{"compound": "Bi3SbS4Br4", "space_group": "Pm", "method": "PBE+D3", "remark": "doubtful: it includes the strain energy of another functional's geometry", "E_f [eV per atom]": -0.66}
{"compound": "wurtzite CdS", "space_group": "P63mc", "system": "(11-20) surface, 8.3 Å film", "method": "PET-OMat-S (machine-learned potential)", "surface energy per unit area [J/m²]": 0.31}